First-principles data

compound; system; functional; remark; result
amorphous In-Ga-Zn oxide (In:Ga:Zn = 4:1:1); "O atom (bonded to 4 In; 2.59 Å from the defect) at an O vacancy holding one H (charge +1; as H on metal; the missing O was bonded to 3 In and 1 Ga; nearest metals In at 2.2 Å, In at 2.2 Å, In at 2.3 Å, Ga at 2.4 Å and In at 3.1 Å)"; r2SCAN meta-GGA; "not checked against measurements; a learned potential made the glass; without the cell's charged background, about 0.2 eV higher per unit of positive charge; with the core hole its sign may differ"; "O 1s binding energy shift in the initial-state approximation, relative to the O mean in the pristine film -0.04 eV; initial-state O 1s core-level binding energy shift relative to the same atom in the defect-free structure 0.24 eV"
a-InGaZnO4 cooled at a rate of 270 × 10¹² K/s; "O atom (bonded to 2 In, 1 Ga and 1 Zn; 3.66 Å from the defect) at interstitial H (charge -1; as a hydroxyl; nearest metals Ga at 2.5 Å, Ga at 2.6 Å, Zn at 2.6 Å, Ga at 2.8 Å and Zn at 2.9 Å)"; r2SCAN meta-GGA; "not checked against measurements; a learned potential made the glass; it may ionize in a larger cell; metals trap two of the electrons, and in HSE06 such forms are almost never as stable as charge +1; without the cell's charged background, about 0.2 eV higher per unit of positive charge; with the core hole its sign may differ"; "O 1s binding energy shift in the initial-state approximation, relative to the O mean in the pristine film 0.02 eV; initial-state O 1s core-level binding energy shift relative to the same atom in the defect-free structure 0.00 eV"
In-Ga-Zn oxide (amorphous, 2:1:1 metal atomic ratio); "O atom (bonded to 1 In and 2 Ga; 3.28 Å from the defect) at an O vacancy holding one H (charge +1; as H on metal; the missing O was bonded to 2 Ga and 1 Zn; nearest metals Ga at 1.9 Å, Zn at 1.9 Å, Ga at 2.4 Å, Ga at 2.4 Å and Ga at 3.4 Å)"; r2SCAN meta-GGA; "not checked against measurements; a learned potential made the glass; without the cell's charged background, about 0.2 eV higher per unit of positive charge; with the core hole its sign may differ"; "O 1s binding energy shift in the initial-state approximation, relative to the O mean in the pristine film -0.05 eV; initial-state O 1s core-level binding energy shift relative to the same atom in the defect-free structure 0.11 eV"
amorphous-phase In2O3; O atom (neighbours In at 2.12 Å (which has 5 O), In at 2.15 Å (6 O), In at 2.19 Å (5 O), In at 2.20 Å (5 O)), pristine structure from quench run 4; r2SCAN meta-GGA; "not checked against measurements; a learned potential made the glass"; O 1s binding energy shift in the initial-state approximation, relative to the O mean in the pristine film 0.51 eV
amorphous In-Ga-Zn oxide (In:Ga:Zn = 3:1:1); "O atom (bonded to 3 In; 2.72 Å from the defect) at interstitial H (charge -1; as H on metal; nearest metals In at 2.0 Å, In at 2.0 Å, In at 2.8 Å, In at 2.9 Å and In at 3.0 Å)"; r2SCAN meta-GGA; "not checked against measurements; a learned potential made the glass; usually not the lowest form at this charge; includes a lasting rearrangement of the glass; without the cell's charged background, about 0.2 eV higher per unit of positive charge; with the core hole its sign may differ"; "O 1s binding energy shift in the initial-state approximation, relative to the O mean in the pristine film -0.68 eV; initial-state O 1s core-level binding energy shift relative to the same atom in the defect-free structure -0.01 eV"
In-Ga-Zn oxide (amorphous, 3:1:2 metal atomic ratio); "O atom (bonded to 2 In, 1 Ga and 1 Zn; 2.88 Å from the defect) at interstitial H (charge -1; as H on metal; nearest metals In at 1.8 Å, Zn at 1.8 Å, In at 2.8 Å, Zn at 2.8 Å and Zn at 3.0 Å)"; r2SCAN meta-GGA; "not checked against measurements; a learned potential made the glass; usually not the lowest form at this charge; includes a lasting rearrangement of the glass; without the cell's charged background, about 0.2 eV higher per unit of positive charge; with the core hole its sign may differ"; "O 1s binding energy shift in the initial-state approximation, relative to the O mean in the pristine film 0.66 eV; initial-state O 1s core-level binding energy shift relative to the same atom in the defect-free structure 0.09 eV"
amorphous In-Ga-Zn oxide (In:Ga:Zn = 2:1:2); "O atom (bonded to 2 In, 1 Ga and 1 Zn; 3.89 Å from the defect) at an O vacancy (charge 0; the missing O was bonded to 2 In and 2 Zn; nearest metals In at 2.0 Å, In at 2.2 Å, Zn at 2.6 Å, Zn at 3.1 Å and In at 3.7 Å)"; r2SCAN meta-GGA; "not checked against measurements; a learned potential made the glass; it may ionize in a larger cell; with the core hole its sign may differ"; "O 1s binding energy shift in the initial-state approximation, relative to the O mean in the pristine film 0.06 eV; initial-state O 1s core-level binding energy shift relative to the same atom in the defect-free structure -0.18 eV"
amorphous gallium-zinc oxide (1:5 Ga:Zn); "O atom (bonded to 1 Ga and 3 Zn; 3.76 Å from the defect) at interstitial H (charge -1; as a hydroxyl; nearest metals Zn at 2.5 Å, Zn at 2.5 Å, Zn at 2.6 Å, Zn at 2.6 Å and Zn at 3.1 Å)"; r2SCAN meta-GGA; "not checked against measurements; a learned potential made the glass; metals trap two of the electrons, and in HSE06 such forms are almost never as stable as charge +1; includes a lasting rearrangement of the glass; without the cell's charged background, about 0.2 eV higher per unit of positive charge; with the core hole its sign may differ"; "O 1s binding energy shift in the initial-state approximation, relative to the O mean in the pristine film 0.50 eV; initial-state O 1s core-level binding energy shift relative to the same atom in the defect-free structure 0.04 eV"
In-Ga-Zn oxide (amorphous, 1:1:4 metal atomic ratio); "O atom (bonded to 4 Zn; 3.64 Å from the defect) at an O vacancy holding one H (charge -1; as H on metal; the missing O was bonded to 1 Ga and 2 Zn; nearest metals Ga at 1.9 Å, Zn at 2.0 Å, Zn at 2.5 Å, Zn at 3.5 Å and Zn at 3.6 Å)"; r2SCAN meta-GGA; "not checked against measurements; a learned potential made the glass; metals trap two of the electrons, and in HSE06 such forms are almost never as stable as charge +1; includes a lasting rearrangement of the glass; without the cell's charged background, about 0.2 eV higher per unit of positive charge; with the core hole its sign may differ"; "O 1s binding energy shift in the initial-state approximation, relative to the O mean in the pristine film -0.50 eV; initial-state O 1s core-level binding energy shift relative to the same atom in the defect-free structure 0.09 eV"
amorphous indium-zinc oxide (1:2 In:Zn); "O atom (bonded to 1 In and 3 Zn; 3.92 Å from the defect) at interstitial H (charge +1; as a hydroxyl; nearest metals Zn at 2.5 Å, Zn at 2.6 Å, In at 2.6 Å, In at 2.6 Å and Zn at 2.8 Å)"; r2SCAN meta-GGA; "not checked against measurements; a learned potential made the glass; without the cell's charged background, about 0.2 eV higher per unit of positive charge; with the core hole its sign may differ"; "O 1s binding energy shift in the initial-state approximation, relative to the O mean in the pristine film 0.59 eV; initial-state O 1s core-level binding energy shift relative to the same atom in the defect-free structure 0.06 eV"
In-Ga-Zn oxide (amorphous, 4:2:3 metal atomic ratio); "O atom (bonded to 1 In and 2 Ga; 3.50 Å from the defect) at an O vacancy holding two H (charge +2; as one H on metal and a hydroxyl; the missing O was bonded to 2 In and 2 Ga; nearest metals Ga at 1.8 Å, Ga at 2.2 Å, In at 2.4 Å, In at 2.5 Å and Zn at 3.5 Å)"; r2SCAN meta-GGA; "not checked against measurements; a learned potential made the glass; without the cell's charged background, about 0.2 eV higher per unit of positive charge; with the core hole its sign may differ"; "O 1s binding energy shift in the initial-state approximation, relative to the O mean in the pristine film 0.27 eV; initial-state O 1s core-level binding energy shift relative to the same atom in the defect-free structure 0.17 eV"
amorphous indium-gallium oxide (1:1 In:Ga); "O atom (bonded to 2 In and 1 Ga; 3.13 Å from the defect) at an O vacancy holding one H (charge +1; as H on metal; the missing O was bonded to 3 In and 1 Ga; nearest metals Ga at 1.9 Å, In at 2.2 Å, In at 2.5 Å, In at 2.8 Å and In at 3.2 Å)"; r2SCAN meta-GGA; "not checked against measurements; a learned potential made the glass; without the cell's charged background, about 0.2 eV higher per unit of positive charge; with the core hole its sign may differ"; "O 1s binding energy shift in the initial-state approximation, relative to the O mean in the pristine film 0.69 eV; initial-state O 1s core-level binding energy shift relative to the same atom in the defect-free structure 0.14 eV"